Computed values

Q: What does MACE-MPA-0 (machine-learned potential) give for a neutral W vacancy defect (next to 2 S and 4 Se) in Nb2S3Se5W2 in #6 (24 atoms per supercell, pure elements as reference) (remark: doubtful: it includes the strain energy of another functional's geometry)?
A: The ΔEf is 3.55 eV.

Task: estimate the r²SCAN+D4 result for neutral O at an interstitial site in Ba3ClInS4 in #140 (36 atoms per supercell, pure elements as reference) (remark: doubtful: it includes the strain energy of another functional's geometry).
Answer: ΔEf -0.89 eV

Q: What does AM05 give for a neutral Xe interstitial in CsCaN3O6 in R3 (44-atom cell, from the pure elements) (remark: doubtful: it includes the strain energy of another functional's geometry)?
A: The ΔEf is 2.87 eV.

Q: What does r²SCAN+SOC give for a neutral W vacancy defect (site 6 of 6) in TaW14Zr in #65 (32 atoms per supercell, pure elements as reference) (remark: doubtful: it includes the strain energy of another functional's geometry)?
A: The ΔEf is 3.70 eV.

Q: What does GGA-PBEsol give for a neutral Cu vacancy (4-fold site) in Sr2PdCu3Sn4 in P-4m2 (30-atom cell, from the pure elements)?
A: The ΔEf is 0.52 eV.

Q: What does PET-OMat-S (machine-learned potential) give for neutral antisite Cr on the Mo sublattice in CrMo2NPt in #123 (30 atoms per supercell, pure elements as reference)?
A: The ΔEf is -0.10 eV.

Task: estimate the vdW-DF-C09 result for a neutral Rh vacancy defect in Rh4Ru in #12 (Rh-rich environment, 30 atoms per supercell) (remark: doubtful: it includes the strain energy of another functional's geometry).
Answer: ΔEf 2.45 eV

Task: estimate the HSE result for a neutral Sn vacancy defect in Al2SnTe in #122 (32 atoms per supercell, pure elements as reference) (remark: doubtful: it includes the strain energy of another functional's geometry).
Answer: ΔEf 3.19 eV

Q: What does MACE-MPA-0+D3(BJ) (machine-learned potential) give for a neutral Rb self-interstitial in H6PdRb2 in #225 (36 atoms per supercell, pure elements as reference)?
A: The ΔEf is -0.47 eV.

Task: estimate the HSE result for a neutral Te-on-Sb antisite (site 2 of 2) in Al5Sb3Te3 in Pmm2 (44-atom cell, from the pure elements) (remark: doubtful: it includes the strain energy of another functional's geometry).
Answer: ΔEf 0.97 eV

Task: estimate the r²SCAN result for a neutral Th vacancy in Rb2CaThSe4 in P2/m (32-atom cell, from the pure elements).
Answer: ΔEf 10.98 eV

Task: estimate the r²SCAN result for a neutral Si vacancy defect (site 2 of 4) in CGeSi2 in #26 (32 atoms per supercell, pure elements as reference).
Answer: ΔEf 1.76 eV

Task: estimate the LDA result for neutral B at an interstitial site in Pd4Si2Sr in #136 (28 atoms per supercell, pure elements as reference) (remark: doubtful: it includes the strain energy of another functional's geometry).
Answer: ΔEf 0.76 eV

Task: estimate the r²SCAN result for a neutral Cu vacancy defect (site 1 of 3) in Ag4Cu3 in #160 (Ag-rich environment, 28 atoms per supercell) (remark: doubtful: the reference from which the result counts may be unsound).
Answer: ΔEf 0.93 eV

Task: estimate the r²SCAN+SOC result for a neutral N vacancy defect (next to 5 Ti) in CNNbTi in #187 (36 atoms per supercell, pure elements as reference).
Answer: ΔEf 3.49 eV

Q: What does HSE give for neutral antisite Ga on the Rh sublattice in Ga4Ir2Rh in #139 (28 atoms per supercell, pure elements as reference) (remark: doubtful: it includes the strain energy of another functional's geometry)?
A: The ΔEf is 2.93 eV.

Task: estimate the MS1 result for a neutral Mg vacancy in BaMg4In8 in C2/m (26-atom cell, from the pure elements) (remark: doubtful: it includes the strain energy of another functional's geometry).
Answer: ΔEf 0.61 eV

Q: What does r²SCAN+rVV10 give for a neutral Al vacancy in Ti3Pd4Al in Pmma (32-atom cell, from the pure elements) (remark: doubtful: it includes the strain energy of another functional's geometry)?
A: The ΔEf is 2.25 eV.

Task: estimate the MACE-MPA-0 (machine-learned potential) result for a neutral Zr vacancy in ZrNi2Zn3 in P6/mmm (36-atom cell, from the pure elements).
Answer: ΔEf 3.51 eV

Q: What does AM05 give for neutral B at an interstitial site in AsHfRh in #62 (24 atoms per supercell, pure elements as reference) (remark: doubtful: it includes the strain energy of another functional's geometry)?
A: The ΔEf is 2.41 eV.

Q: What does TM give for a neutral Sr interstitial in SrRhCoO6 in P312 (27-atom cell, from the pure elements) (remark: doubtful: it includes the strain energy of another functional's geometry)?
A: The ΔEf is -4.42 eV.

Task: estimate the GGA-PBEsol result for a neutral O vacancy defect (2-fold site) in KLaO6Ti2 in #12 (30 atoms per supercell, pure elements as reference).
Answer: ΔEf 5.91 eV

Task: estimate the rev-vdW-DF2 result for a neutral H interstitial in Hf2V2C3N in Pmmm (32-atom cell, from the pure elements) (remark: doubtful: it includes the strain energy of another functional's geometry).
Answer: ΔEf 1.37 eV

Task: estimate the r²SCAN result for neutral H at an interstitial site in In2ZnZr3 in #123 (24 atoms per supercell, pure elements as reference) (remark: doubtful).
Answer: ΔEf 0.18 eV